Calculated properties

Q: What does DFT (r2SCAN) give for w-Zn0.67Mg0.33O with 8.33% Ga and 4.17% compensating vacancies on the cation sublattice (zero pressure, one Zn26Mg16Ga4O48 SQS) (remark: not checked against measurements)?
A: The static dielectric tensor component ε11 = ε22 at constant strain (3 ∥ c) is 7.47 and the static dielectric constant parallel to c at constant strain, ε∥^S is 9.08.

Task: estimate the DFT (r2SCAN) result for wurtzite ZnS with Mg on 41.7% of the cation sites (stress-free, one quasi-random Zn28Mg20S48 cell) (remark: not checked against measurements).
Answer: static dielectric tensor component ε11 = ε22 at constant strain (3 ∥ c) 7.44, static dielectric constant parallel to c at constant strain, ε∥^S 7.90, high-frequency dielectric constant perpendicular to the c axis 4.62 and optical dielectric constant along the c-axis 4.70